{"formula": "reaction WO2Cl2* + Si* → WO2Cl* + SiCl* on Si-terminated tetragonal WSi2(112) precovered with 12.9 O per nm²", "case": "surface cell area 1.24 nm²", "xc": "RPBE//rev-vdW-DF2", "remark": "this method puts whole depositions too far uphill; the surface itself rearranges; an adsorbed state may be short-lived; it may split as it lands; the layer rearranges into a higher form than its reference, and a lower one may exist; may include a further rebuilding of the surface", "energy change of the surface reaction, each species adsorbed on its own [eV]": 0.12}
{"formula": "reaction Ni(acac)2* → Ni(acac)* + acac* on Al-terminated NiAl(100)", "case": "acac: acetylacetonate", "xc": "optB88-vdW//rev-vdW-DF2", "remark": "this method puts whole depositions too far uphill", "energy change of the surface reaction, each species adsorbed on its own [eV]": -0.92}
{"formula": "the reaction HCOOH* → HCOO* + H* on Rh(111) precovered with 1.9 (MeCp) per nm²", "case": "1.57 nm² cell", "xc": "optB88-vdW//rev-vdW-DF2", "remark": "not checked against measurements", "energy change of the surface reaction, each species adsorbed on its own [eV]": -0.80}
{"formula": "surface reaction CH3OH_ads → CH3_ads + OH_ads on Mo(110) with an O precoverage of 10.7 × 10¹⁴ atoms/cm²", "case": "surface cell area 1.12 nm²", "xc": "r2SCAN+rVV10//rev-vdW-DF2", "remark": "not checked against measurements; the layer has a lower arrangement that the search missed", "energy change of the surface reaction, each species adsorbed on its own [eV]": -1.54}
{"formula": "reaction Ir(CH2CHCH2)3* + O* → Ir(CH2CHCH2)2(CH2CHCH)* + OH* on the Ir(100) surface", "xc": "rev-vdW-DF2", "remark": "this method puts whole depositions too far uphill", "energy change of the surface reaction, each species adsorbed on its own [eV]": -3.85}
{"formula": "exposed (100) plane of delta-phase ZnCl2", "case": "ligand transfer Cl* + Hacac → acac* + HCl, which hands acac to a top Zn atom (originally bonded to 4 Cl), 1.82 nm² surface cell", "xc": "ωB97M-V//r2SCAN+rVV10", "remark": "not checked against measurements; the product has a lower form", "ΔE (separated reactants → separated products) [eV]": 0.74, "product desorption energy [eV]": 0.35}
{"formula": "a-SiO2 with 4.1 OH/nm²", "case": "reaction O-H* + O-Cu(acac)* → (O)2Cu* + Hacac (later ligand exchange; following O-H* + Cu(acac)2 → O-Cu(acac)* + Hacac; the grafted Cu is bonded to one O and one OH of the surface), 1.45 nm² surface cell", "xc": "HSE06-D3(BJ)//r2SCAN+rVV10", "remark": "not checked against measurements; may be largely strain; one patch of a glass that a learned potential made", "reaction energy with products at infinite separation [eV]": 1.84, "energy change of reaction up to the adsorbed products [eV]": 0.78, "desorption energy of the gaseous product [eV]": 1.06}
{"formula": "hydroxylated α-Al2O3(0001), with 15.3 bridging OH per nm²", "case": "reaction O-H* + O-MoCl4* → (O)2MoCl3* + HCl (later ligand exchange; following O-H* + MoCl5 → O-MoCl4* + HCl; the grafted Mo is bonded to one O of the surface), 1.37 nm² cell", "xc": "RPBE//r2SCAN+rVV10", "remark": "not checked against measurements", "reaction energy to separated products at the most favourable site found [eV]": 0.36}
{"formula": "the reaction ZrI4* + AlI3* → AlI4* + ZrI3* on Al-terminated D023-ZrAl3(110)", "xc": "rev-vdW-DF2", "remark": "this method puts whole depositions too far uphill", "energy change of the surface reaction, each species adsorbed on its own [eV]": 1.42}
{"formula": "clean (111) face of In2O3 in the bixbyite structure", "case": "etch step (*Cl)2(*O)2(*OH)InCl → the surface without it + InCl3(g) (InCl3 leaving; once the site has reacted with 3 HCl), 1.78 nm² surface cell", "xc": "rev-vdW-DF2//r2SCAN+rVV10", "remark": "not checked against measurements; other bonds change too", "reaction energy ΔE with the products at infinite separation [eV]": 2.31, "desorption energy of the gas-phase product [eV]": 2.34}
{"formula": "reaction N2H4* → 2 NH2* on Ru(10-15) precovered with 1.2 dmpd per nm²", "case": "1.69 nm² cell, dmpd: 2,4-dimethylpentadienyl", "xc": "RPBE//rev-vdW-DF2", "remark": "not checked against measurements", "energy change of the surface reaction, each species adsorbed on its own [eV]": -2.52}
{"formula": "reaction Ni(iPr-amd)2* → Ni(iPr-amd)* + iPr-amd* on Al-terminated Ni2Al3(10-11)", "case": "iPr-amd: N,N'-diisopropylacetamidinate", "xc": "r2SCAN+rVV10//rev-vdW-DF2", "remark": "this method puts whole depositions too far uphill", "energy change of the surface reaction, each species adsorbed on its own [eV]": -1.32}